Calculated properties

[r²SCAN] Hf2BSe [R-3m, rhombohedral]: absorption of a small sphere in water (400 to 700 nm) = 13 μm²/μm³, absorption of a small sphere in water (700 to 1350 nm) = 8.8 μm²/μm³
[r²SCAN] V4CoIr4 [I4/mmm]: absorption of a small sphere in water (400 to 700 nm) = 6.4 μm²/μm³, absorption of a small sphere in water (700 to 1350 nm) = 2.6 μm²/μm³
[r²SCAN] Ru3Si [P4/mmm, tetragonal]: absorption of a small sphere in water (400 to 700 nm) = 8.3 μm²/μm³, absorption of a small sphere in water (700 to 1350 nm) = 2.8 μm²/μm³
[r²SCAN] IrPdIn2 [P4/mmm, tetragonal]: absorption of a small sphere in water (400 to 700 nm) = 21 μm²/μm³, absorption of a small sphere in water (700 to 1350 nm) = 7.7 μm²/μm³
[r²SCAN] SrNi2P2 [P4/nmm, tetragonal]: absorption of a small sphere in water (400 to 700 nm) = 26 μm²/μm³, absorption of a small sphere in water (700 to 1350 nm) = 7.9 μm²/μm³
[r²SCAN] Sr3Pt7Ag2 [R-3m, rhombohedral]: absorption of a small sphere in water (400 to 700 nm) = 19 μm²/μm³, absorption of a small sphere in water (700 to 1350 nm) = 4.1 μm²/μm³
[r²SCAN] ScHfPdCu [F-43m, cubic]: absorption of a small sphere in water (400 to 700 nm) = 27 μm²/μm³, absorption of a small sphere in water (700 to 1350 nm) = 7.3 μm²/μm³
[r²SCAN] Nb12Rh3Ir [Pmmm, orthorhombic]: absorption of a small sphere in water (400 to 700 nm) = 9.2 μm²/μm³, absorption of a small sphere in water (700 to 1350 nm) = 2.7 μm²/μm³
[r²SCAN] LaMg2Sn2 [I4/mmm, tetragonal]: absorption of a small sphere in water (400 to 700 nm) = 15 μm²/μm³, absorption of a small sphere in water (700 to 1350 nm) = 5.2 μm²/μm³
[r²SCAN] YRh2B [Cmcm, orthorhombic]: absorption of a small sphere in water (400 to 700 nm) = 15 μm²/μm³, absorption of a small sphere in water (700 to 1350 nm) = 4.2 μm²/μm³
[r²SCAN] Zr5Ga [P-62m, hexagonal]: absorption of a small sphere in water (400 to 700 nm) = 13 μm²/μm³, absorption of a small sphere in water (700 to 1350 nm) = 3.5 μm²/μm³
[r²SCAN] TiV2W [F-43m, cubic]: absorption of a small sphere in water (400 to 700 nm) = 12 μm²/μm³, absorption of a small sphere in water (700 to 1350 nm) = 4.7 μm²/μm³
[r²SCAN] YbRh [Pm-3m]: absorption of a small sphere in water (400 to 700 nm) = 25 μm²/μm³, absorption of a small sphere in water (700 to 1350 nm) = 5.6 μm²/μm³
[r²SCAN] Au3Sb [Pmmn, orthorhombic]: absorption of a small sphere in water (400 to 700 nm) = 14 μm²/μm³, absorption of a small sphere in water (700 to 1350 nm) = 2.5 μm²/μm³
[r²SCAN] Y2MnRuSi2 [P-4m2, tetragonal]: absorption of a small sphere in water (400 to 700 nm) = 18 μm²/μm³, absorption of a small sphere in water (700 to 1350 nm) = 5.0 μm²/μm³
[r²SCAN] Nb2CoNi3 [P6_3/mmc, hexagonal]: absorption of a small sphere in water (400 to 700 nm) = 12 μm²/μm³, absorption of a small sphere in water (700 to 1350 nm) = 3.0 μm²/μm³
[r²SCAN] Y4PNSe2 [P2/m, monoclinic]: absorption of a small sphere in water (400 to 700 nm) = 14 μm²/μm³, absorption of a small sphere in water (700 to 1350 nm) = 16 μm²/μm³
[r²SCAN] Ta2NbMo [P4/mmm, tetragonal]: absorption of a small sphere in water (400 to 700 nm) = 13 μm²/μm³, absorption of a small sphere in water (700 to 1350 nm) = 4.8 μm²/μm³
[r²SCAN] Ca6Au5In [Cmmm]: absorption of a small sphere in water (400 to 700 nm) = 41 μm²/μm³, absorption of a small sphere in water (700 to 1350 nm) = 3.6 μm²/μm³
[r²SCAN] Zn2InGa6 [P4/mmm, tetragonal]: absorption of a small sphere in water (400 to 700 nm) = 2.8 μm²/μm³, absorption of a small sphere in water (700 to 1350 nm) = 0.90 μm²/μm³
[r²SCAN] Mg3Ni2Rh [P-3m1]: absorption of a small sphere in water (400 to 700 nm) = 25 μm²/μm³, absorption of a small sphere in water (700 to 1350 nm) = 4.5 μm²/μm³
[r²SCAN] Y2NS [P6_3/mmc, hexagonal]: absorption of a small sphere in water (400 to 700 nm) = 21 μm²/μm³, absorption of a small sphere in water (700 to 1350 nm) = 14 μm²/μm³
[r²SCAN] CoNi2 [Cmcm]: absorption of a small sphere in water (400 to 700 nm) = 12 μm²/μm³, absorption of a small sphere in water (700 to 1350 nm) = 3.6 μm²/μm³
[r²SCAN+U] Sr4Nb3MoO12 [Im-3m, cubic]: absorption of a small sphere in water (400 to 700 nm) = 15 μm²/μm³, absorption of a small sphere in water (700 to 1350 nm) = 16 μm²/μm³
[r²SCAN] CaMnRhSi2 [I-4m2, tetragonal]: absorption of a small sphere in water (400 to 700 nm) = 17 μm²/μm³, absorption of a small sphere in water (700 to 1350 nm) = 6.4 μm²/μm³
[r²SCAN] Mg3PtIn [C2/m, monoclinic]: absorption of a small sphere in water (400 to 700 nm) = 14 μm²/μm³, absorption of a small sphere in water (700 to 1350 nm) = 4.5 μm²/μm³
[r²SCAN] Hf2Rh5Sb [Pbam, orthorhombic]: absorption of a small sphere in water (400 to 700 nm) = 9.4 μm²/μm³, absorption of a small sphere in water (700 to 1350 nm) = 3.1 μm²/μm³
[r²SCAN] Hf2TiN3 [I4/mmm, tetragonal]: absorption of a small sphere in water (400 to 700 nm) = 50 μm²/μm³, absorption of a small sphere in water (700 to 1350 nm) = 1.3 μm²/μm³
[r²SCAN] HoCuSb2 [P4/nmm, tetragonal]: absorption of a small sphere in water (400 to 700 nm) = 13 μm²/μm³, absorption of a small sphere in water (700 to 1350 nm) = 6.0 μm²/μm³
[r²SCAN] Mg14GaBi [P-6m2, hexagonal]: absorption of a small sphere in water (400 to 700 nm) = 6.2 μm²/μm³, absorption of a small sphere in water (700 to 1350 nm) = 1.7 μm²/μm³
[r²SCAN] Mg2Ni3In [P63/mmc]: absorption of a small sphere in water (400 to 700 nm) = 20 μm²/μm³, absorption of a small sphere in water (700 to 1350 nm) = 4.8 μm²/μm³
[r²SCAN] Y3Pt4Al7 [C2/m, monoclinic]: absorption of a small sphere in water (400 to 700 nm) = 20 μm²/μm³, absorption of a small sphere in water (700 to 1350 nm) = 4.6 μm²/μm³